Task: estimate the DFT-r2SCAN result for AlIn3P3Sb in Pm (remark: without LO-TO splitting).
Answer: highest zone-center phonon 417 cm⁻¹

Task: estimate the DFT-HSE06 result for trigonal Mg₃Zn₃Se₄Te₂ in No. 156.
Answer: calculated band gap 1.92 eV

Q: What does DFT-PBEsol give for CsCuO2 in Cmcm?
A: The lowest optical phonon at the zone centre (negative if imaginary) is 55.19 cm⁻¹, the mean lattice thermal conductivity at 300 K is 3.990 W/(m K) and the mean lattice thermal conductivity at 300 K with a single isotope of each element is 4.026 W/(m K).

Q: What does r2SCAN+rVV10 give for monoclinic ZrTi₂SSe₅ in No. 8?
A: The volume is 22.8 Å³ per atom.